Relaxed structures from a DFT study of a free-standing (001) film of 6 cation layers cut from monoclinic (P21/c) ZrO2; 2×1 cell, bare, doped with 2 Gd for Zr and 1 O vacancy per 54 Å² cell

They can include metastable forms, forms that only their symmetry keeps from distorting, and reference structures, such as a clean host or a free molecule. Many lattices were held, and may come from another functional. Learned potentials proposed many of the starting structures, and made any amorphous part.

A film (2 Gd, 47 O and 22 Zr atoms), relaxed in r2SCAN+rVV10:
71
Lattice="10.2594 0 0 0 5.2336 0 0 0 29.4" pbc="T T F"
O 9.286 1.535 6.98
O 4.047 4.394 7.082
O 6.903 4.367 7.067
O 1.073 4.155 7.224
Zr 8.105 0.382 8
Zr 5.523 3.412 8.042
Zr 0.137 2.72 8.146
Zr 2.587 4.903 8.293
O 1.703 1.543 8.624
O 6.745 1.776 8.59
O 9.007 4.016 9.154
O 3.921 3.656 9.482
O 3.902 0.98 9.623
O 9.183 1.369 9.65
O 6.372 4.087 9.825
O 1.272 3.863 9.88
Zr 2.65 2.337 10.527
Zr 7.654 2.512 10.483
Zr 10.02 5.033 10.85
Zr 4.838 5.014 10.953
O 6.405 1.175 11.337
O 1.294 1.062 11.351
O 8.437 3.95 11.825
O 3.296 3.89 11.975
O 3.721 1.327 12.236
O 8.841 1.359 12.172
O 0.567 4.201 12.646
O 5.734 4.196 12.724
Zr 7.318 0.275 13.13
Zr 2.161 0.215 13.17
Zr 9.557 2.843 13.509
Zr 4.407 2.857 13.597
O 0.925 1.627 13.952
O 6.041 1.632 13.983
O 7.994 3.968 14.492
O 2.859 3.977 14.572
O 8.438 1.301 14.763
O 3.297 1.287 14.862
O 0.12 3.63 15.328
O 5.2 3.599 15.493
Zr 1.727 2.403 15.808
Zr 6.89 2.417 15.77
Zr 9.148 5.039 16.145
Zr 3.954 5.042 16.262
O 0.514 0.988 16.571
O 5.623 0.982 16.611
O 7.551 3.962 17.142
O 2.45 3.868 17.195
O 8.027 1.404 17.348
O 2.846 1.317 17.491
O 9.977 4.232 17.932
Zr 6.525 0.295 18.393
O 4.689 4.395 18.385
Zr 1.296 0.197 18.5
Zr 8.692 2.908 18.794
Zr 3.463 2.783 18.897
O 0.013 1.608 19.204
O 5.154 1.559 19.311
O 7.047 4.008 19.738
O 2.108 4.018 19.835
O 7.674 1.371 19.946
O 2.428 1.334 20.114
O 9.47 3.8 20.535
Gd 4.132 0.087 20.754
Gd 0.686 2.357 21.143
Zr 6.256 2.53 21.15
O 4.344 3.185 21.083
Zr 8.165 5.096 21.472
O 6.019 0.669 21.85
O 9.671 0.909 22.158
O 7.374 3.514 22.42

A film (2 Gd, 47 O and 22 Zr atoms), relaxed in r2SCAN+rVV10:
71
Lattice="10.2594 0 0 0 5.2336 0 0 0 29.5" pbc="T T F"
O 9.272 1.532 7.007
O 6.913 4.384 7.038
O 4.047 4.416 7.059
O 1.078 4.14 7.215
Zr 8.081 0.388 8.026
Zr 5.526 3.433 8.008
Zr 0.125 2.728 8.154
Zr 2.585 4.909 8.276
O 1.677 1.536 8.638
O 6.73 1.8 8.596
O 9.014 4.034 9.159
O 3.93 3.663 9.457
O 3.898 0.993 9.587
O 9.161 1.387 9.685
O 6.391 4.144 9.771
O 1.277 3.879 9.877
Zr 2.654 2.348 10.506
Zr 7.635 2.544 10.491
Zr 4.849 5.038 10.92
Zr 10.025 5.047 10.858
O 6.402 1.204 11.344
O 1.291 1.088 11.366
O 8.458 3.962 11.826
O 3.316 3.908 11.943
O 3.731 1.33 12.195
O 8.836 1.369 12.222
O 5.791 4.159 12.628
O 0.581 4.201 12.653
Zr 7.319 0.275 13.147
Zr 2.172 0.231 13.153
Zr 4.449 2.863 13.539
Zr 9.561 2.86 13.531
O 0.903 1.614 13.981
O 6.043 1.601 14
O 2.886 3.97 14.519
O 8.019 3.985 14.505
O 3.307 1.304 14.809
O 8.431 1.317 14.841
O 5.288 3.682 15.327
O 0.138 3.675 15.368
Zr 1.755 2.426 15.774
Zr 6.895 2.434 15.809
Zr 4.001 5.022 16.182
Zr 9.142 5.048 16.2
O 5.614 1.065 16.636
O 0.457 1.087 16.651
O 2.483 3.886 17.104
O 7.596 3.963 17.172
O 2.847 1.323 17.436
O 8.019 1.416 17.477
O 4.887 4.172 17.981
O 9.951 4.3 18.087
Zr 6.491 0.247 18.41
Zr 1.235 0.381 18.487
Zr 3.598 2.811 18.727
Zr 8.716 2.886 18.948
O 5.034 1.379 19.289
O 0.04 1.7 19.428
O 2.188 4.143 19.641
O 7.032 3.93 19.808
O 7.553 1.312 20.072
O 2.49 1.459 20.119
O 4.345 3.437 20.699
O 9.488 3.82 20.827
Zr 3.565 0.003 21.136
Zr 6 2.342 21.054
Gd 1.159 2.972 21.169
Gd 7.84 4.902 21.661
O 5.351 0.643 21.938
O 2.188 4.614 22.316
O 7.059 3.118 22.493

A film (2 Gd, 47 O and 22 Zr atoms), relaxed in r2SCAN+rVV10:
71
Lattice="10.2594 0 0 0 5.2336 0 0 0 29.5" pbc="T T F"
O 9.249 1.495 7.003
O 6.871 4.332 7.072
O 4.013 4.36 7.092
O 1.042 4.113 7.238
Zr 8.065 0.343 8.021
Zr 5.49 3.378 8.047
Zr 0.1 2.684 8.163
Zr 2.554 4.868 8.307
O 1.661 1.504 8.647
O 6.709 1.744 8.606
O 8.978 3.983 9.169
O 3.892 3.622 9.493
O 3.868 0.949 9.628
O 9.144 1.336 9.674
O 6.346 4.07 9.82
O 1.242 3.833 9.896
Zr 2.619 2.303 10.539
Zr 7.617 2.485 10.496
Zr 9.991 5.002 10.867
Zr 4.81 4.985 10.958
O 1.26 1.038 11.375
O 6.369 1.151 11.355
O 8.414 3.918 11.836
O 3.269 3.861 11.985
O 3.691 1.292 12.24
O 8.807 1.327 12.197
O 5.724 4.143 12.7
O 0.54 4.169 12.664
Zr 7.284 0.242 13.144
Zr 2.133 0.186 13.186
Zr 9.528 2.813 13.526
Zr 4.383 2.828 13.595
O 0.889 1.593 13.975
O 5.999 1.578 14.01
O 7.971 3.944 14.505
O 2.833 3.942 14.582
O 8.4 1.28 14.791
O 3.267 1.264 14.866
O 0.089 3.605 15.35
O 5.207 3.62 15.432
Zr 1.702 2.378 15.815
Zr 6.853 2.392 15.787
Zr 9.112 5.014 16.161
Zr 3.949 5.004 16.263
O 0.481 0.964 16.588
O 5.561 1.025 16.663
O 2.401 3.868 17.203
O 7.511 3.952 17.158
O 7.982 1.389 17.383
O 2.819 1.305 17.505
O 9.931 4.215 17.96
O 4.737 4.247 18.209
Zr 6.466 0.28 18.44
Zr 1.278 0.155 18.472
Zr 8.588 2.918 18.813
Zr 3.484 2.779 18.898
O 10.202 1.573 19.194
O 5.006 1.391 19.396
O 2.054 3.976 19.836
O 7.041 4.026 19.777
O 7.58 1.418 19.967
O 2.332 1.338 20.116
O 9.525 3.722 20.572
Zr 0.669 2.356 20.893
Gd 3.993 0.141 21.001
O 4.295 3.246 21.001
Zr 6.211 2.537 21.184
Gd 8.208 5.166 21.665
O 5.854 0.719 21.972
O 10.135 1.124 22.105
O 7.322 3.355 22.497

A film (2 Gd, 47 O and 22 Zr atoms), relaxed in r2SCAN+rVV10:
71
Lattice="10.2594 0 0 0 5.2336 0 0 0 29.5" pbc="T T F"
O 9.179 1.635 7.01
O 6.83 4.492 7.031
O 3.963 4.518 7.056
O 1.002 4.231 7.204
Zr 7.986 0.495 8.032
Zr 5.443 3.543 8.005
Zr 0.036 2.833 8.15
Zr 2.498 5.009 8.273
O 6.637 1.91 8.609
O 1.573 1.627 8.653
O 8.936 4.148 9.151
O 3.85 3.763 9.456
O 3.805 1.093 9.584
O 9.066 1.503 9.685
O 6.315 4.273 9.759
O 1.204 3.992 9.862
Zr 2.567 2.45 10.506
Zr 7.546 2.658 10.496
Zr 9.95 5.158 10.844
Zr 4.761 5.141 10.917
O 1.196 1.211 11.388
O 6.298 1.329 11.366
O 8.386 4.081 11.814
O 3.242 4.008 11.943
O 3.641 1.425 12.192
O 8.741 1.483 12.212
O 5.732 4.231 12.599
O 0.53 4.272 12.596
Zr 7.228 0.39 13.137
Zr 2.089 0.321 13.154
Zr 4.379 2.958 13.537
Zr 9.485 2.983 13.515
O 0.788 1.675 14.021
O 5.91 1.634 14.07
O 2.837 4.064 14.521
O 7.955 4.108 14.483
O 3.215 1.405 14.79
O 8.331 1.463 14.813
O 5.25 3.817 15.296
O 0.127 3.88 15.26
Zr 1.666 2.541 15.743
Zr 6.799 2.517 15.848
Zr 9.026 5.167 16.145
Zr 3.986 5.15 16.184
O 0.259 1.388 16.74
O 5.464 1.256 16.8
O 2.403 4.031 17.103
O 7.518 4.051 17.119
O 2.77 1.418 17.357
O 7.897 1.385 17.422
O 9.981 4.358 17.86
O 4.873 4.242 17.95
Zr 1.296 0.254 18.195
Zr 6.467 0.216 18.425
Gd 3.509 2.916 18.888
Gd 8.955 2.778 18.96
O 4.877 1.19 19.67
O 0.612 1.588 19.677
O 2.372 4.744 19.85
O 7.051 3.913 19.855
O 7.581 1.234 20.081
O 9.696 4.178 20.726
O 4.366 3.346 21.098
Zr 4.038 0.062 21.245
Zr 6.205 2.425 21.161
Zr 0.717 0.415 21.339
Zr 7.968 4.98 21.612
O 5.869 0.609 22.071
O 2.49 0.624 22.28
O 9.418 0.888 22.407
O 7.273 3.352 22.49

A film (2 Gd, 47 O and 22 Zr atoms), relaxed in r2SCAN+rVV10:
71
Lattice="10.2594 0 0 0 5.2336 0 0 0 29.5" pbc="T T F"
O 9.162 1.534 7.014
O 6.815 4.394 7.026
O 3.949 4.431 7.06
O 0.993 4.123 7.208
Zr 7.965 0.396 8.035
Zr 5.428 3.447 8.002
Zr 0.017 2.732 8.154
Zr 2.483 4.911 8.279
O 6.618 1.814 8.607
O 1.548 1.522 8.669
O 8.922 4.051 9.149
O 3.834 3.662 9.459
O 3.785 0.996 9.591
O 9.047 1.404 9.691
O 6.301 4.181 9.75
O 1.188 3.895 9.871
Zr 2.549 2.351 10.514
Zr 7.528 2.564 10.496
Zr 9.938 5.062 10.847
Zr 4.748 5.043 10.917
O 1.175 1.123 11.408
O 6.287 1.226 11.359
O 8.379 3.983 11.804
O 3.226 3.912 11.947
O 3.624 1.326 12.2
O 8.728 1.385 12.221
O 5.723 4.122 12.584
O 0.516 4.173 12.613
Zr 7.219 0.281 13.133
Zr 2.074 0.222 13.17
Zr 4.356 2.868 13.533
Zr 9.483 2.871 13.523
O 5.89 1.532 14.053
O 0.77 1.553 14.061
O 2.82 3.969 14.529
O 7.967 4.013 14.46
O 3.206 1.313 14.81
O 8.315 1.361 14.821
O 5.247 3.737 15.269
O 0.123 3.76 15.303
Zr 1.66 2.417 15.795
Zr 6.757 2.407 15.821
Zr 9.053 5.072 16.138
Zr 3.973 5.061 16.184
O 5.44 1.171 16.801
O 0.239 1.305 16.796
O 2.419 3.911 17.119
O 7.562 3.895 17.081
O 7.85 1.219 17.399
O 2.761 1.292 17.405
O 4.938 4.136 17.905
O 9.953 4.324 17.949
Zr 1.338 0.1 18.31
Zr 6.487 0.075 18.442
Gd 8.927 2.603 18.754
Gd 3.599 2.837 18.9
O 0.536 1.499 19.604
O 4.978 1.127 19.66
O 7.253 3.834 19.796
O 2.491 4.586 19.818
O 7.649 1.147 20.163
O 9.843 3.627 20.908
O 4.608 3.494 20.976
Zr 3.999 0.178 21.179
Zr 6.281 2.403 21.245
Zr 8.338 4.816 21.44
Zr 0.643 1.995 21.499
O 2.536 1.462 21.761
O 5.585 0.824 22.229
O 9.621 0.857 22.366
O 7.345 3.507 22.486

A film (2 Gd, 47 O and 22 Zr atoms), relaxed in r2SCAN+rVV10:
71
Lattice="10.2594 0 0 0 5.2336 0 0 0 29.3" pbc="T T F"
O 8.523 1.211 7.018
O 0.487 3.854 7.021
O 3.437 3.847 7.243
O 6.219 3.977 7.278
Zr 9.77 2.416 7.981
Zr 1.905 4.681 8.123
Zr 7.397 0.021 8.151
O 1.144 1.323 8.53
Zr 4.823 3.122 8.46
O 6.173 1.467 9.024
O 8.525 3.722 9.113
O 3.605 1.472 9.308
O 8.772 1.102 9.608
O 0.752 3.698 9.577
O 3.323 4.066 9.842
O 6.038 4.111 9.901
Zr 2.054 2.301 10.411
Zr 4.752 0.326 10.648
Zr 7.49 2.4 10.594
Zr 9.713 4.891 10.825
O 1.001 0.841 11.27
O 5.999 1.6 11.679
O 8.25 3.85 11.831
O 3.348 1.684 11.968
O 8.686 1.261 12.136
O 0.677 3.611 12.167
O 4.786 4.439 12.369
Gd 2.066 0.004 13.202
Gd 7.046 0.022 13.364
Zr 4.538 2.675 13.429
Zr 9.616 2.627 13.471
O 0.815 1.452 14.208
O 6.016 1.706 14.253
O 3.163 3.745 14.495
O 8.354 3.821 14.508
O 3.385 1.216 14.717
O 8.449 1.268 14.902
O 5.723 4.061 14.947
O 0.579 3.938 15.01
Zr 1.948 2.459 15.739
Zr 7.05 2.553 15.884
Zr 4.333 5.094 16.053
Zr 9.468 5.083 16.057
O 5.787 1.155 16.757
O 0.529 1.332 16.874
O 2.79 4.001 17.046
O 7.924 4.12 16.983
O 3.113 1.401 17.288
O 8.164 1.447 17.522
O 5.33 4 17.666
O 0.165 4.051 17.798
Zr 1.684 0.224 18.346
Zr 6.756 0.159 18.41
Zr 9.315 2.641 18.74
Zr 3.904 2.913 18.705
O 5.211 1.347 19.381
O 7.758 3.771 19.501
O 0.116 0.96 19.6
O 2.704 4.283 19.636
O 2.594 1.626 19.81
O 7.732 1.098 20.144
O 5.022 3.823 20.431
O 10.171 3.392 20.625
Zr 3.979 0.354 20.947
Zr 6.454 2.513 21.051
Zr 8.79 4.817 21.179
Zr 1.016 1.734 21.324
O 5.382 1.233 22.05
O 2.491 0.722 22.194
O 7.569 3.696 22.193
O 9.863 0.815 22.282

A film (2 Gd, 47 O and 22 Zr atoms), relaxed in r2SCAN+rVV10:
71
Lattice="10.2594 0 0 0 5.2336 0 0 0 29.4" pbc="T T F"
O 6.115 4.817 6.979
O 8.47 1.872 7.152
O 3.331 0.006 7.324
O 0.627 4.104 7.361
Zr 4.703 3.943 7.986
Zr 7.16 0.801 8.127
Zr 9.571 3.033 8.317
Zr 1.803 5.202 8.552
O 5.828 2.3 8.708
O 8.313 4.517 8.997
O 0.483 1.538 9.249
O 3.093 3.84 9.504
O 5.638 4.775 9.634
O 8.169 1.794 9.864
O 0.489 4.111 9.988
O 2.907 1.208 10.105
Zr 6.69 3.083 10.556
Zr 9.36 0.329 10.784
Zr 1.687 2.681 10.86
Zr 4.196 0.08 11.107
O 5.587 1.616 11.612
O 8.117 4.17 11.572
O 0.775 1.05 11.961
O 3.028 3.767 12.058
O 5.582 4.058 12.175
O 8.536 1.411 12.443
O 0.528 3.651 12.519
O 3.408 0.948 12.969
Zr 4.58 2.665 13.348
Gd 7.153 5.167 13.405
Zr 1.784 4.954 13.467
Zr 9.753 2.367 13.685
O 5.654 1.304 14.495
O 1.124 1.417 14.601
O 3.146 3.6 14.644
O 8.437 3.694 14.573
O 5.84 3.753 14.768
O 8.485 1.112 15.146
O 0.665 4.056 15.128
Zr 6.966 2.451 15.9
Gd 4.593 5.079 16.006
Zr 1.777 2.679 16.215
Zr 9.414 4.897 16.303
O 6.242 0.918 17.017
O 8.402 3.311 17.107
O 0.598 1.202 17.176
O 3.23 1.416 17.224
O 3.051 3.986 17.262
O 5.679 3.628 17.534
O 0.579 3.726 17.767
O 8.567 0.631 17.97
Zr 1.942 0.084 18.443
Zr 9.535 2.303 18.734
Zr 4.146 2.806 18.739
Zr 6.822 5.066 18.711
O 5.401 1.244 19.472
O 8.018 3.465 19.585
O 0.356 0.579 19.79
O 2.827 1.489 19.847
O 2.99 4.131 19.775
O 5.468 3.873 20.268
O 7.838 0.794 20.429
O 0.146 3.091 20.592
Zr 4.194 0.253 21.017
Zr 6.708 2.375 21.127
Zr 9.089 4.573 21.233
Zr 1.2 1.49 21.424
O 5.443 1.298 22.147
O 2.7 0.505 22.259
O 7.851 3.478 22.283
O 10.089 0.558 22.421

A film (2 Gd, 47 O and 22 Zr atoms), relaxed in r2SCAN+rVV10:
71
Lattice="10.2594 0 0 0 5.2336 0 0 0 29.3" pbc="T T F"
O 8.553 1.205 7.017
O 0.508 3.852 7.019
O 3.467 3.843 7.24
O 6.255 3.969 7.278
Zr 9.799 2.41 7.982
Zr 1.93 4.675 8.117
Zr 7.431 0.015 8.152
O 1.184 1.324 8.511
Zr 4.856 3.117 8.456
O 6.206 1.46 9.021
O 8.555 3.716 9.121
O 3.641 1.466 9.303
O 8.806 1.097 9.607
O 0.781 3.691 9.576
O 3.353 4.062 9.837
O 6.066 4.103 9.902
Zr 2.088 2.295 10.398
Zr 4.783 0.32 10.645
Zr 7.521 2.389 10.597
Zr 9.737 4.881 10.832
O 1.033 0.835 11.247
O 6.028 1.585 11.675
O 8.27 3.837 11.843
O 3.374 1.685 11.965
O 8.711 1.245 12.137
O 0.689 3.62 12.174
O 4.804 4.435 12.374
Gd 2.101 0.008 13.182
Gd 7.058 0.011 13.367
Zr 4.552 2.675 13.439
Zr 9.631 2.626 13.475
O 0.849 1.458 14.168
O 6.045 1.711 14.24
O 3.171 3.745 14.498
O 8.353 3.807 14.527
O 3.409 1.214 14.719
O 8.47 1.25 14.904
O 0.572 3.916 15.023
O 5.727 4.055 14.972
Zr 1.953 2.449 15.733
Zr 7.068 2.534 15.882
Zr 4.324 5.085 16.069
Zr 9.462 5.055 16.074
O 5.782 1.162 16.757
O 0.545 1.289 16.822
O 7.924 4.08 17.028
O 2.772 3.998 17.05
O 3.109 1.402 17.297
O 8.169 1.427 17.527
O 5.299 4.029 17.708
O 0.149 4.043 17.822
Zr 1.656 0.241 18.347
Zr 6.729 0.183 18.425
Zr 3.869 2.922 18.72
Zr 9.239 2.687 18.763
O 5.183 1.353 19.397
O 7.689 3.802 19.544
O 0.085 1.011 19.579
O 2.659 4.29 19.644
O 2.563 1.633 19.815
O 7.703 1.132 20.16
O 4.949 3.807 20.48
O 10.108 3.426 20.649
Zr 3.931 0.358 20.963
Zr 6.401 2.52 21.085
Zr 8.728 4.837 21.22
Zr 0.972 1.763 21.313
O 5.349 1.215 22.069
O 2.441 0.747 22.198
O 7.512 3.709 22.232
O 9.824 0.847 22.283

A film (2 Gd, 47 O and 22 Zr atoms), relaxed in r2SCAN+rVV10:
71
Lattice="10.2594 0 0 0 5.2336 0 0 0 29.4" pbc="T T F"
O 6.381 4.718 7.019
O 8.619 1.811 7.145
O 3.517 4.801 7.189
O 0.782 3.979 7.288
Zr 5.008 3.796 8.02
Zr 7.383 0.715 8.192
Zr 9.766 2.91 8.304
Zr 2.017 5.034 8.424
O 6.056 2.185 8.839
O 8.642 4.501 8.989
O 0.741 1.41 9.166
O 3.378 3.796 9.596
O 3.217 1.153 9.679
O 5.851 4.695 9.659
O 8.449 1.818 9.841
O 0.803 4.036 9.963
Zr 9.642 0.213 10.712
Zr 2.066 2.482 10.706
Zr 6.917 2.958 10.702
Zr 4.263 5.209 11.011
O 7.914 4.627 11.465
O 5.623 1.55 11.666
O 0.524 1.637 11.895
O 3.152 1.313 12.194
O 2.969 3.882 12.223
O 8.049 1.964 12.307
O 5.611 4.078 12.282
O 10.249 4.347 12.416
Zr 7.051 0.355 13.131
Zr 4.437 2.629 13.263
Gd 1.599 0.221 13.417
Zr 9.458 2.849 13.505
O 5.54 1.222 14.31
O 7.996 4.119 14.274
O 0.365 1.586 14.674
O 8.131 1.401 14.753
O 3.011 1.655 14.802
O 4.921 3.85 14.887
O 0.41 4.067 15.052
Zr 9.273 0.182 15.899
Zr 4.259 0.315 15.863
Gd 6.732 2.748 15.952
Zr 1.545 2.595 16.167
O 2.725 4.3 16.495
O 8.162 4.129 16.926
O 5.613 1.106 17.064
O 0.469 1.034 17.179
O 3.045 1.519 17.39
O 8.214 1.358 17.538
O 5.644 3.742 17.763
O 0.664 3.471 17.919
Zr 1.967 5.154 18.368
Zr 7.083 5.079 18.466
Zr 4.44 2.404 18.729
Zr 9.633 2.147 18.862
O 3.231 3.962 19.313
O 8.13 3.484 19.495
O 5.601 0.908 19.589
O 0.456 0.453 19.748
O 2.979 1.246 19.957
O 8.135 0.79 20.201
O 5.312 3.323 20.592
O 0.233 2.916 20.725
Zr 4.291 5.091 21.012
Zr 6.756 2.044 21.215
Zr 9.14 4.389 21.221
Zr 1.359 1.249 21.438
O 2.731 0.006 22.204
O 5.65 0.773 22.184
O 7.895 3.301 22.248
O 10.156 0.394 22.381
